With HSE06 (relaxed in HSE06), we obtain for the N dopant at the O site of amorphous In-Zn-O with cation ratio In:Zn = 1:2 (in place of an O atom that was bonded to four In atoms at 2.11, 2.13, 2.26 and 2.32 Å) (remark: a learned potential made the glass; not checked against measurements, and a related check on crystals missed; one site in one model) a reaction energy of filling the O vacancy (negative if favourable) (from ½N2, charge 0 when empty and -1 when filled, Fermi level at the conduction band minimum) of 0.76 eV and a reaction energy of filling the O vacancy (negative if favourable) (from ½N2, charge +2 when empty and -1 when filled, Fermi level at the conduction band minimum) of 0.35 eV.
Calculations on Al(CH3)2* + MoOF4* → Al(CH3)2F* + MoOF3* on Mo(110) with RPBE//rev-vdW-DF2 (remark: this method puts whole depositions too far uphill; a pose with a barely broken bond is lower) yield a reaction energy (each species adsorbed separately) of -1.22 eV.
With transition-state theory on optB88-vdW//r²SCAN+rVV10, we obtain for the reaction C5H14NSi* + NH3 → SiMe3(NMe2) + NH2* at a full inhibitor layer of (dimethylamino)trimethylsilane (bound by SiMe3(NMe2) → SiC5H14N* + ½ H2; 1.9 per nm²) on clean (0001) surface of ruthenium (1.57 nm² supercell, gas pressure 10 Pa) (remark: r2SCAN+rVV10 missed its lab check on layers' densities and losses) a Arrhenius activation energy of the reaction from the adsorbed state (250 °C) of 1.31 eV, a log10 of the rate constant of the reaction from the adsorbed state in s⁻¹ (250 °C) of 0.8, a log10 of the reverse rate constant in s⁻¹ (250 °C) of 1.3, a Arrhenius activation energy of desorption of the gaseous product (250 °C) of 0.90 eV, a log10 of the rate constant of desorption of the gaseous product in s⁻¹ (250 °C) of 10.4 and a log10 of the reaction probability per collision (250 °C) of -9.9.
With B2GP-PLYP-D3(BJ)//ωB97X-D3(BJ), we obtain for the gas-phase ion-pair formation e⁻ + SiPhF3 → SiF3⁻ + Ph⁺ + e⁻ (remark: not checked against measurements) a thermochemical threshold energy at 0 K of 10.56 eV.
With scalar-relativistic r²SCAN, we obtain for an isolated pair of neutral O and Cs atoms (lowest electronic state found) a highest occupied orbital energy (0.2 Å apart) of -2.71 eV, a highest occupied orbital energy (0.25 Å apart) of -2.99 eV, a highest occupied orbital energy (0.3 Å apart) of -3.43 eV, a highest occupied orbital energy (0.35 Å apart) of -1.15 eV, a highest occupied orbital energy (0.4 Å apart) of -2.34 eV and a highest occupied orbital energy (0.45 Å apart) of -2.49 eV.
Calculations on S on Ge's site in diamond-cubic Ge (Fd-3m) (at the measured lattice, charge +2, Td symmetry) with DFT-r2SCAN yield a mean distance from S to 4 Ge neighbours (for the defect's S, 64-site cell, one k-point) of 2.522 Å and a net spin moment of 0 μB.
Calculations on a surface O atom (bonded to 3 Hf, and to Hf of the adsorbate; 1.0 Å below the adsorbate-free surface's top heavy atom) beside the adsorbed product of the step O-H* + O-Hf(OMe)3* → (O)2Hf(OMe)2* + MeOH (earlier: Hf(OMe)4 monomer binds at O-H and loses OMe as MeOH) on hydroxylated monoclinic HfO2 (-111) facet with 2.3 terminal OH and 2.3 μ-OH groups per nm² (surface coverage 0.76 nm⁻²) with r²SCAN ΔSCF on r²SCAN+rVV10 geometries (remark: its lab check passed, but had no case like this; the product may have lower forms) yield a core-level O 1s binding energy (from the vacuum level of the adsorbate-free surface, calibrated to one measured line) of 535.41 eV, a core-level O 1s binding-energy shift (relative to the substrate's own line) of 0.21 eV, an initial-state part of the O 1s shift (relative to the substrate's own line) of 0.20 eV and a final-state (screening) part of the O 1s shift (relative to the substrate's own line) of 0.01 eV.
Calculations on an O interstitial paired with a B dopant on a C site (O_i–B_C) in 4H-SiC (4H polytype, charge +2, spin 1/2, on the quasi-cubic site of C, about Cs symmetry, nucleus: Si with 4 C at 1.88 to 1.90 Å, 2.91 Å from the atom with the most spin) with DFT-HSE06 yield a net spin on the atom (in its Voronoi cell) of 0.006 electrons, a net s spin on the atom (in its PAW sphere) of -0.001 electrons, a net p spin on the atom (in its PAW sphere) of 0.006 electrons and a net d spin on the atom (in its PAW sphere) of 0.001 electrons.
With HISS, we obtain for ordinary Zn–O bond in the vicinity of the interface of amorphous HfO2 on amorphous In3GaZn2O8 (0.9 Å into the amorphous HfO2 from interface 1, total charge 0, reaction: Zn-O + H2 → Zn-H + H-O) (remark: one path at one site in one model; the bonds that change differ from those named; not checked against measurements) an energy of the initial state relative to the neutral site alone and H2 in the gas of 0.40 eV, an energy of the transition state relative to the neutral site alone and H2 in the gas of 1.65 eV and an energy of the final state relative to the neutral site alone and H2 in the gas of 0.44 eV.
Calculations on octamethylcyclotetrasiloxane adsorbed on hydroxylated α-Al2O3(0001), with 15.3 bridging OH per nm² (molecular adsorption, coverage 0.73 nm⁻²) with r²SCAN+rVV10 yield a shortest nonbonded distance from adsorbate H to surface O of 2.20 Å and a largest change in Si-C bond length on adsorption of 0.011 Å.
With PBEsol on HSE06 geometries, we obtain for a H interstitial paired with a substitutional Zn impurity (H_i–Zn_Si) in diamond cubic Si (Fd-3m, #227) (charge 0, spin 1/2, about C1 symmetry, nucleus: Si with 4 Si at 2.35 to 2.36 Å, 3.76 Å from the atom with the most spin) (remark: probably depends on the cell's size) a net spin on the atom (in its Voronoi cell) of 0.020 electrons.
Calculations on the jump of one solute Ni atom into a neighboring W vacancy in W (Im-3m) (2.74 Å jump with fractional vector 0.5, 0.5, 0.5) with r²SCAN + a wind-force scattering model (remark: this method missed its lab check; not relaxed in its magnetic state; its sign is often wrong in transition metals) yield an electron-wind coefficient K, the wind's effective charge times the resistivity (negative if pushed along the electron flow) (current along the jump) of -244 μΩ cm.